DFT results

TM run on Y2Rh2Au(101) surface in P4/mbm, 10.1 Å thin film (remark: doubtful: it includes the strain energy of another functional's geometry) finished: γ_surf = 1.67 J/m2
HISS run on YAg2In in Fm-3m, (110) surface, 4.9 Å film (remark: doubtful: it includes the strain energy of another functional's geometry) finished: γ_surf = 1.02 J/m2
PBEsol+D3(BJ) run on Se in Cmcm, (010) surface, 7.8 Å film (remark: doubtful: it includes the strain energy of another functional's geometry) finished: γ_surf = 0.84 J/m2; vs experimental value: Se (P3121): mean surface energy = 0.291 J/m² (sessile drop)
DFT-PBEsol run on FrK2NbO4(100) surface in I-42m, 13.0 Å thin film finished: γ_surf = 0.33 J/m2
DFT-r2SCAN run on SrGeF6(11-20) surface in R-3m, 3.6 Å thin film finished: γ_surf = 0.31 J/m2
r2SCAN+rVV10 run on β-NaGaO2(010) surface, 7.2 Å thin film finished: γ_surf = 1.38 J/m2
DFT-HSE06 run on Hf4FePt(101) surface in P4/mcc, 4.2 Å thin film (remark: doubtful: it includes the strain energy of another functional's geometry) finished: γ_surf = 1.89 J/m2
SevenNet-0 (machine-learned potential) run on VPd2(100) surface in Immm, 12.1 Å thin film finished: γ_surf = 1.73 J/m2
HISS+SOC run on Mg3Y3Pt2Al in P-62m, (10-10) surface, 12.9 Å film (remark: doubtful: it includes the strain energy of another functional's geometry) finished: γ_surf = 1.26 J/m2
DFT-PBEsol run on Rh2Ge in Pnma, (100) surface, 5.4 Å film finished: γ_surf = 1.98 J/m2
DFT-r2SCAN run on YNi2Cu(11-20) surface in R-3m, 8.1 Å thin film finished: γ_surf = 1.71 J/m2
SCAN+rVV10 run on FePt2Ga(100) surface in I4/mmm, 3.9 Å thin film (remark: doubtful: it includes the strain energy of another functional's geometry) finished: γ_surf = 2.16 J/m2